crystal; system; method; remark; result
gas-phase reaction AlMeCl2(OH2) → AlMeCl2 + H2O; -; PBE0-D3(BJ); this method missed its lab check; "bond dissociation enthalpy at 298 K 97.6 kJ mol⁻¹; reaction entropy ΔS_r (298 K, 1 bar) 138 J/(mol K)"
gas-phase reaction Rh(Me-amd)(cod) → Rh(Me-amd) + cod; Me-amd: N,N'-dimethylacetamidinato, cod: 1,5-cyclooctadiene; ωB97M-V//PBE0-D3(BJ); "not checked against measurements; unsure, as CCSD(T) disagrees; a ground state's spin is unsure"; "bond dissociation enthalpy at 298 K 346.7 kJ mol⁻¹; reaction Gibbs energy, Δ_rG, at T = 298 K and p = 1 bar 282 kJ mol⁻¹; reaction Gibbs energy, Δ_rG, at T = 500 K and p = 1 bar 237 kJ mol⁻¹; reaction Gibbs energy, Δ_rG, at T = 700 K and p = 1 bar 193 kJ mol⁻¹"
gas-phase reaction Ta(NEt)Br3 → Ta(NEt)Br2 + Br; -; ωB97M-V//PBE0-D3(BJ); -; "bond dissociation enthalpy at 298 K 393.1 kJ mol⁻¹; reaction Gibbs energy, Δ_rG, at T = 298 K and p = 1 bar 349 kJ mol⁻¹; reaction Gibbs energy, Δ_rG, at T = 500 K and p = 1 bar 318 kJ mol⁻¹; reaction Gibbs energy, Δ_rG, at T = 700 K and p = 1 bar 287 kJ mol⁻¹"
gas-phase reaction Rh(MeCp)(C2H4)2 → Rh(MeCp)(C2H4) + C2H4; -; ωB97M-V//PBE0-D3(BJ); not checked against measurements; "bond dissociation enthalpy at 298 K 156.1 kJ mol⁻¹; reaction Gibbs energy, Δ_rG, at T = 298 K and p = 1 bar 107 kJ mol⁻¹; reaction Gibbs energy, Δ_rG, at T = 500 K and p = 1 bar 72 kJ mol⁻¹; reaction Gibbs energy, Δ_rG, at T = 700 K and p = 1 bar 39 kJ mol⁻¹"
gas-phase reaction InMe2(OSiMe3) → InMe2 + OSiMe3; -; ωB97M-V//PBE0-D3(BJ); not checked against measurements; "bond dissociation enthalpy at 298 K 410.5 kJ mol⁻¹; reaction Gibbs energy, Δ_rG, at T = 298 K and p = 1 bar 358 kJ mol⁻¹; reaction Gibbs energy, Δ_rG, at T = 500 K and p = 1 bar 319 kJ mol⁻¹; reaction Gibbs energy, Δ_rG, at T = 700 K and p = 1 bar 280 kJ mol⁻¹"
gas-phase reaction InMe3(PH3) → InMe3 + PH3; -; PBE0-D3(BJ); this method missed its lab check; "bond dissociation enthalpy at 298 K 31.8 kJ mol⁻¹; reaction entropy ΔS_r (298 K, 1 bar) 132 J/(mol K)"
the gas-phase reaction ReI5 → ReI4 + I; -; CCSD(T)//PBE0-D3(BJ); a ground state's spin is unsure; bond dissociation enthalpy at 298 K 133.1 kJ mol⁻¹
gas-phase reaction IrCp(CO)(N2) → IrCp(CO) + N2; -; PBE0-D3(BJ); "not checked against measurements; a ground state's spin is unsure"; "bond dissociation enthalpy at 298 K 141.3 kJ mol⁻¹; reaction entropy ΔS_r (298 K, 1 bar) 155 J/(mol K)"